Calculated properties

Within RPBE ΔSCF on r2SCAN+rVV10 geometries, an N atom (in C16H40N4Ta, which has no bond to the surface; bonded to H, 2 C and Ta) of reacted Ta(NtBu)(NEt2)3 (turned into C16H40N4Ta (with H from the slab, with no bond to the surface)) on Ru(0001) with 1 ML of H in fcc sites (adsorption density 0.63 nm⁻²) (remark: not checked against measurements; other products may be lower; the hole is probably overscreened in this small cell) is found to have a core-level N 1s binding-energy shift (relative to N bonded to 2 C and Ta in gaseous Ta(NtBu)(NEt2)3, after adding the adsorbate-free surface's work function) of 2.92 eV.